r2SCAN run on ZrRb2Br6 [I4/m], substitutional barium impurity at the rubidium site (Ba_Rb), substitution level 1/8 finished: substitutional energy = -0.82 eV
r2SCAN run on zirconium monosulfide [P4/nmm] finished: length of lattice vector a = 3.600 Å, lattice constant c = 5.554 Å; vs experimental value: a = 3.55, c = 6.31 Å (tetragonal)
r2SCAN run on RhZnLaGe2(100) [I-4m2], film thickness 6.2 Å finished: electronic density of states near the Fermi level (within about 0.2 eV) = 0.614 states/eV per atom
HSE06 run on palladium diselenide [Pa-3], substitutional arsenic impurity at the palladium site (As_Pd), substitution level 1/8 finished: substitutional energy = 1.56 eV
PBEsol+DMFT run on MoCu6O8 [Pm-3] finished: long-time d-shell moment in the paramagnet (maximum over sites) = 1.858 μ_B, maximum instantaneous local moment of a d shell = 2.207 μ_B
r²SCAN+rVV10 run on Co5Ru2(0001) [R-3m], film thickness 14.2 Å finished: net spin moment = 1.50 μB per atom
PBEsol run on Ga2B4As3Sb3 [P3m1], neutral As-on-B antisite (site 2 of 4), 36-atom cell (remark: doubtful) finished: net spin magnetisation per cell = 0.155 μ_B, largest local spin magnetic moment μ_spin = 0.008 μ_B
optB86b-vdW run on CaSr2O3(10-10) [P-3m1], film thickness 12.3 Å (remark: doubtful: it includes the strain energy of another functional's geometry) finished: E_surf = 1.78 J/m²
PBEsol run on indium monotelluride(101) [I4/mcm], film thickness 5.4 Å finished: conduction band minimum below the vacuum level = 4.13 eV
LDA run on GaInAsSb [Pmn21], neutral vacancy on the arsenic sublattice (V_As), 32 atoms/cell finished: calculated energy gap between occupied and unoccupied states = 0.000 eV
HSE06 run on Bi2Ti2Sr2OF2(100) [I4/mmm], film thickness 6.1 Å (remark: doubtful: this k-mesh is coarse for a metal) finished: work function φ = 2.73 eV
PBEsol+SOC run on Y3MnAl3Si2 [P-62m], (10-10) surface, 5.9 Å film (remark: not the ground state) finished: net spin moment = 0.32 μB per atom
PET-OMat-S (machine-learned potential) run on VInMgCl6 [P312] finished: shear modulus (VRH average) = 8.22 GPa, VRH-averaged elastic modulus E = 21.47 GPa, C11 = 41.45 GPa, C12 = 18.35 GPa, C13 = 11.59 GPa, C33 = 18.01 GPa
r2SCAN run on Pd6CoMn [P4/mmm], neutral oxygen at an interstitial site (O_i), 32-atom supercell, elemental reference states finished: E_form = 0.12 eV
r2SCAN run on Zn6CuHf2(10-10) [P-3m1], film thickness 9.2 Å finished: E_surf = 1.51 J/m²
optB88-vdW run on Sn4Zr5 [P63/mcm], substitutional lead impurity at the tin site (Pb_Sn) (8-fold site), 12.5% Pb doping finished: electronic density of states near the Fermi level (within about 0.4 eV) = 0.620 states/eV per atom
PBEsol run on silver(II) sulfate [P-1], substitutional phosphorus impurity at the sulfur site (P_S), substitution level 1/6 finished: substitutional energy = -1.83 eV
HSE06 run on BeZnTe2 [Pmc21], (010) surface, 7.1 Å film finished: calculated lowest direct bandgap = 2.916 eV
r2SCAN run on KMg2Cd2As3 [R-3m], (11-20) surface, 11.0 Å film finished: E_surf = 0.53 J/m²
HSE06 run on CdGePAs [Cc] finished: calculated electronic band gap = 1.02 eV
PBEsol run on Cd5SSe4 [I-4] finished: hole effective mass m_h* harmonically averaged over directions = 0.159 mₑ, shear modulus (VRH average) = 15.85 GPa, VRH-averaged elastic modulus E = 43.31 GPa, C11 = 70.92 GPa, C12 = 42.71 GPa
r2SCAN run on Mg2BaSb2 [I4/mmm] finished: length of lattice vector a = 4.574 Å, lattice constant c = 14.82 Å
HSE06 run on Ga6PAs5 [P31m], neutral vacancy on the arsenic sublattice (V_As) (site 1 of 2), 36 atoms/cell finished: net spin magnetisation per cell = 1 μ_B, largest local spin magnetic moment μ_spin = 0.064 μ_B
HSE06 run on TiTaMo2 [Cmcm], (110) surface, 10.3 Å film (remark: doubtful: it includes the strain energy of another functional's geometry) finished: E_surf = 2.98 J/m²
r²SCAN-L run on GaInTi2(110) [P4/mmm], film thickness 6.1 Å finished: work function φ = 4.06 eV
HSE06 run on InYGeS4 [P21], substitutional zirconium impurity at the yttrium site (Zr_Y), substitution level 1/4 finished: calculated largest eigenvalue gap in the neighborhood of the Fermi level = 1.269 eV, calculated energy gap between occupied and unoccupied states = 0.893 eV, net spin magnetisation per cell = 1 μ_B, largest local spin magnetic moment μ_spin = 0.557 μ_B
PBEsol run on In4Ag4TeSe7 [P1] finished: formation energy from the elements = -0.32 eV atom⁻¹
HSE06 run on Sc4Mo4Cr15Co [R3m] finished: electronic density of states near the Fermi level (within about 0.4 eV) = 0.547 states/eV per atom
Stillinger-Weber (force field) run on Zn5STe4 [Imm2] finished: shear modulus (VRH average) = 26.56 GPa, VRH-averaged elastic modulus E = 70.66 GPa, Poisson's ratio (Voigt–Reuss–Hill average) = 0.330, longitudinal sound velocity v_l (polycrystalline) = 4.391 km s⁻¹, transverse elastic wave velocity in the polycrystal = 2.210 km s⁻¹, Debye temperature from elastic wave velocities = 247.3 K
PET-OMat-S (machine-learned potential) run on Ti2C [P-3m1], neutral C interstitial, 27-atom cell, Ti-rich finished: E_form = 0.41 eV
LDA run on ZnZr2Si(010) [Amm2], film thickness 5.7 Å finished: electronic density of states near the Fermi level (within about 0.2 eV) = 1.111 states/eV per atom
r²SCAN+SOC run on Ca4Sr3Ba2 [C2/m] (remark: doubtful: it includes the strain energy of another functional's geometry) finished: formation energy from the elements = 0.03 eV atom⁻¹